Compound & Space group & Functional & Average volume per atom [Å3/atom] \\
\hline
Mg$_{3}$Rh$_{4}$Zr & P4/mmm & MS1 & 15.4 \\